With PBEsol, we obtain for a neutral Fe-site vacancy in rhombohedral Co3 Fe1 Mg2 (#166) (24-atom cell) an electronic DOS in a window of about ±0.4 eV centered on the Fermi energy of 1.080 states/eV per atom, a DOS spin polarization near E<sub>F</sub> of -44.60 %, a total magnetization of the cell of 21.91 μ_B and a highest spin magnetic moment among all atomic sites of 2.307 μ_B.
With PBEsol+DMFT, we obtain for orthorhombic Mo1 O8 Pb3 (#71) a largest screened d-shell local moment in the paramagnetic phase of 0.101 μ_B, an instantaneous d-shell moment (maximum over sites) of 1.570 μ_B and a mass enhancement m*/m of 1.044.
With r²SCAN+rVV10, we obtain for a neutral O-site vacancy in trigonal Cd1 Cr1 I1 O6 (#149) (27-atom cell, from the pure elements) (remark: not the ground state) a formation enthalpy of 2.6 eV.
With r2SCAN, we obtain for the (100) monoclinic Mo1 Ta1 surface (#12) (11.9 Å film) a vacuum work function of 3.9 eV.
With HSE06, we obtain for the (110) monoclinic Mo1 O4 Zn1 surface (#13) (3.6 Å film) a specific surface energy of 0.4 J m-2.
With LDA, we obtain for a Ta atom occupying a Cu lattice site (site 1 of 2) in famatinite (Cu<sub>3</sub>SbS<sub>4</sub>) (1 in 12) (remark: doubtful: it includes the strain energy of another functional's geometry) a substitution energy of -1.0 eV.
With PBEsol, we obtain for a Pb atom occupying a Cu lattice site (site 2 of 2) in permingeatite (Cu<sub>3</sub>SbSe<sub>4</sub>) (16.7% Pb) an electronic DOS in a window of about ±0.4 eV centered on the Fermi energy of 0.528 states/eV per atom.
With r2SCAN, we obtain for the (100) tetragonal Co4 Fe5 surface (#139) (8.4 Å film) a specific surface energy of 2.9 J m-2.
With HSE06, we obtain for a neutral Sn antisite on the Pb site (site 3 of 4) in monoclinic Pb4 S7 Sn3 (#8) (42-atom cell) a calculated largest energy gap near the Fermi level of 0.235 eV and a calculated electronic gap between occupied and empty levels of 0.235 eV.
With PBEsol, we obtain for Sb substituting for Te (7-fold site) in KNaPtTe2 (Cmc21) (1 in 12) a substitution energy of 1.2 eV.
Calculations on rhombohedral Bi2 Cu1 K5 (#166) with PBEsol (remark: doubtful) yield an orientationally averaged effective hole mass (harmonic average) of 0.824 m_0.
With AM05, we obtain for MgHg2ZnS4 (R3m) a calculated bandgap energy of 0.8 eV.
Calculations on hexagonal Dy3 In5 Pd1 (#189) with PBEsol+DMFT (remark: 4f levels left out) yield a calculated bandgap energy of 0.0 eV.
With WC, we obtain for the (110) surface of Ag4Al (I4/m) (9.0 Å film) a calculated bandgap energy of 0.0 eV.
With r2SCAN, we obtain for a neutral native O interstitial in trigonal O6 Os1 Sr2 (#147) (27-atom cell) a largest displacement magnitude among host-lattice atoms of 0.868 Å.
Calculations on rhombohedral As2 Au3 K3 (#166) with HSE06 yield a calculated largest energy gap near the Fermi level of 1.593 eV and a calculated electronic gap between occupied and empty levels of 1.593 eV.